[CCSD(T)//PBE0-D3(BJ)] the gas-phase reaction Hhfac → CF3CCC(CF3)O + H2O, Hhfac: hexafluoroacetylacetone (enol), hfac: hexafluoroacetylacetonate (remark: not checked against measurements): reaction enthalpy at 298 K = 190.4 kJ/mol
[ωB97M(2)//PBE0-D3(BJ)] gas-phase reaction InCl2(NHtBu) → InCl2(NH2) + Me2C=CH2 (remark: not checked against measurements): reaction enthalpy at 298 K = 70.0 kJ/mol
[PBE0-D3(BJ)//ωB97X-D3(BJ)] the gas-phase oxidative addition Ru(CO)4 + CH4 → RuH(CH3)(CO)4 (remark: the same calculation in ωB97M-V missed its lab check on transition metals' reaction enthalpies): enthalpy of reaction at 298 K = -17.7 kJ/mol
[r2SCAN-D4//ωB97X-D3(BJ)] gas-phase reaction Si(CH3)3(N(CH3)2) + cyclo[NHSiH2NHSiH2] → Si(CH3)3(cyclo[NSiH2NHSiH2]) + HN(CH3)2, second reactant: a molecular model of a silazane ring of two Si; surface modeled: silicon nitride (remark: not checked against measurements; a structure keeps a stray imaginary mode): enthalpy of reaction at 298 K = -29.0 kJ/mol
[PBE0-D3(BJ)//ωB97X-D3(BJ)] insertion Ti(CH3)Cl3(g) + SiH2(g) → Ti(SiH2CH3)Cl3(g) (remark: the same calculation in ωB97M-V missed its lab check on transition metals' reaction enthalpies): enthalpy of reaction at 298 K = -243.6 kJ/mol
[CCSD(T)//PBE0-D3(BJ)] gas-phase reaction GaMe3 + H2S → GaMe2(SH) + CH4 (remark: not checked against measurements): reaction enthalpy at 298 K = -114.3 kJ/mol
[CCSD(T)//ωB97X-D3(BJ)] Zn(CH3)2 + Si2H6 → ZnH(CH3) + CH3SiH2SiH3 (gas-phase ligand exchange) (remark: not checked against measurements): enthalpy of reaction at 298 K = -3.6 kJ/mol
[ωB97M(2)//PBE0-D3(BJ)] gas-phase reaction CH3CH2CH2CH2CH3 → CH3CH2CH2CHCH2 + H2 (remark: not checked against measurements): reaction enthalpy at 298 K = 132.7 kJ/mol